DFT results

Within r2SCAN on HSE06 geometries, C on O's site next to La on Hf's site in HfO2 (Pca21) (charge 0, spin 1/2, on the O site with 4 Hf at a mean 2.18 Å, about C1 symmetry, nucleus: Hf with 7 O at 1.99 to 2.61 Å and 1 C at 2.14 Å, 2.14 Å from the atom with the most spin) (remark: the electron may be partly the host's own) is found to have a site spin magnetisation (Voronoi-cell integration) of 0.000 electrons. Within PBEsol on HSE06 geometries, the B-Be pair (B_C–Be_Si) in 4H-SiC (4H polytype, charge 0, spin 1/2, on the hexagonal site of Si and the quasi-cubic site of C, about Cs symmetry, nucleus: Si with 3 C at 1.87 to 1.90 Å and 1 B at 1.93 Å, 1.93 Å from the atom with the most spin) (remark: this charge is never the stable one; probably depends on the cell's size) is found to have a site spin magnetisation (Voronoi-cell integration) of 0.003 electrons. Within r2SCAN on HSE06 geometries, the Si-O pair (Si_Hf–O_i) in ZrHfO4 (Pc, No. 7) (polar orthorhombic phase, Hf and Zr in alternate (001) planes, charge +1, spin 1/2, about C1 symmetry, nucleus: Hf with 7 O at 2.02 to 2.28 Å, 3.1 Å from the atom with the most spin) (remark: this charge is never the stable one) is found to have a site spin magnetisation (Voronoi-cell integration) of 0.009 electrons.